Computed values

Vanadium at the tantalum position (site 4 of 4) in MoTa$_4$S$_{10}$ [R3m] (doped with 8.33% vanadium) was studied in r2SCAN (remark: doubtful), where its electronic DOS in a window of about ±0.4 eV centered on the Fermi energy equals 0.424 states/eV per atom, its near-E$_F$ spin polarization equals -4.37 % and its total spin magnetic moment of the cell equals 2.899 μ_B.
a (1 0 0)-oriented Zn$_2$MgS$_2$Se surface [Imm2] (slab thickness = 5.8 Å) was studied in BEEF-vdW, where its computed minimum direct energy gap equals 2.265 eV.
Within HSE06, a (1 1 0)-oriented ordered Hf$_{0.6}$Zr$_{0.4}$C surface [I4/mmm] (slab thickness = 4.6 Å) is found to have a workfunction of 3.09 eV.
Within PBEsol, Ta$_2$NbHfC$_4$ [P$\bar{1}$] is found to have a cell volume per atom of 11.2 Å^3/atom.